Computed values

Co4Pt5Ni (space group P4/mmm); WC; density of states N(E) averaged over approximately E_F ± 0.4 eV 1.238 states/eV per atom; spin polarization near the Fermi level -49.43 %; largest single-site spin moment (m_max) 1.922 Bohr magnetons
TiWCu (space group P4/nmm); AM05; density of states N(E) averaged over approximately E_F ± 0.4 eV 0.542 states/eV per atom
La2Ag2Al3 (space group C2/m), substitutional Ni on the Al site (5-fold site), substitution level 1/12; r2SCAN+rVV10; density of states N(E) averaged over approximately E_F ± 0.4 eV 0.588 states/eV per atom
Sr2CaPt6PdB2 (space group C2/m), substitutional Ag on the Pt site, substitution level 1/18; r2SCAN+D3(BJ)-ATM; density of states N(E) averaged over approximately E_F ± 0.4 eV 0.241 states/eV per atom
ordered PuAs0.75P0.25 (space group Pm-3m); HSE06; density of states N(E) averaged over approximately E_F ± 0.4 eV 0.813 states/eV per atom; spin polarization near the Fermi level 94.22 %; largest single-site spin moment (m_max) 4.834 Bohr magnetons
Mn4CrO8 (space group C2/m), neutral vacant Mn site (site 1 of 3), 26-atom supercell; HSE06 (remark: not the ground state); density of states N(E) averaged over approximately E_F ± 0.4 eV 0.011 states/eV per atom; net spin magnetization integrated over the cell 29 Bohr magnetons; largest single-site spin moment (m_max) 4.271 Bohr magnetons
BaPtZnIn (space group R3m); PBEsol; density of states N(E) averaged over approximately E_F ± 0.4 eV 0.540 states/eV per atom
GdV4Mn3O12 (space group Im-3), neutral Gd on the Mn site, 40-atom supercell; PBEsol; density of states N(E) averaged over approximately E_F ± 0.4 eV 0.762 states/eV per atom; spin polarization near the Fermi level 5.50 %; net spin magnetization integrated over the cell 54.7 Bohr magnetons; largest single-site spin moment (m_max) 6.875 Bohr magnetons
Au6Ag (space group P4/mmm); optB86b-vdW; density of states N(E) averaged over approximately E_F ± 0.4 eV 0.252 states/eV per atom
BaCoO2 (space group P3_121); GAM; density of states N(E) averaged over approximately E_F ± 0.4 eV 0.668 states/eV per atom; spin polarization near the Fermi level -99.98 %; largest single-site spin moment (m_max) 2.444 Bohr magnetons
BaPd2Al (space group R-3m), neutral vacant Ba site, 52-atom supercell; HSE06; density of states N(E) averaged over approximately E_F ± 0.4 eV 0.395 states/eV per atom
Au8Ag3Al2 (space group Cmmm); r²SCAN; density of states N(E) averaged over approximately E_F ± 0.4 eV 0.297 states/eV per atom
Pt4Ag5 (space group I4/mmm), substitutional Zn on the Pt site, substitution level 1/12; HISS; density of states N(E) averaged over approximately E_F ± 0.4 eV 0.309 states/eV per atom
B27 titanium monosilicide, substitutional Ag on the Ti site, substitution level 1/16; HISS; density of states N(E) averaged over approximately E_F ± 0.4 eV 0.285 states/eV per atom
PtIn2 (space group Fm-3m), Mn substituting for Pt, 1 in 8; OFR2; density of states N(E) averaged over approximately E_F ± 0.4 eV 0.415 states/eV per atom; spin polarization near the Fermi level -6.12 %; net spin magnetization integrated over the cell 3.152 Bohr magnetons; largest single-site spin moment (m_max) 3.259 Bohr magnetons
Ag7Cu2 (space group P-3m1); PBEsol; density of states N(E) averaged over approximately E_F ± 0.4 eV 0.273 states/eV per atom
Pd10CdGaAs2 (space group Pmmm); PBEsol (remark: doubtful: the average over energy may be far from the value at the Fermi level itself, and can even change the other way); density of states N(E) averaged over approximately E_F ± 0.4 eV 0.335 states/eV per atom
Ti4N (space group Cmmm); r2SCAN+D3(BJ)-ATM; density of states N(E) averaged over approximately E_F ± 0.4 eV 0.744 states/eV per atom
LaScP (space group I4/mmm); optB88-vdW; density of states N(E) averaged over approximately E_F ± 0.4 eV 1.186 states/eV per atom
BaCuS2 (space group P4/mmm); r²SCAN; density of states N(E) averaged over approximately E_F ± 0.4 eV 0.327 states/eV per atom; modulus of rigidity (Hill average) 28.97 GPa; VRH Young's modulus 74.38 GPa; C11 119.3 GPa; C12 54.53 GPa; C13 23.93 GPa
CaPtAuAl2 (space group P4/nmm); OFR2; density of states N(E) averaged over approximately E_F ± 0.4 eV 0.497 states/eV per atom
half-Heusler MgNiSb (space group F-43m); LDA+SOC; density of states N(E) averaged over approximately E_F ± 0.4 eV 0.478 states/eV per atom
NbSn2PtTe2Se6 (space group P-1); rev-vdW-DF2; density of states N(E) averaged over approximately E_F ± 0.4 eV 0.497 states/eV per atom
Ca2Rh3P (space group R-3m), neutral Rh on the Ca site, 24-atom supercell; MN15-L; density of states N(E) averaged over approximately E_F ± 0.4 eV 0.622 states/eV per atom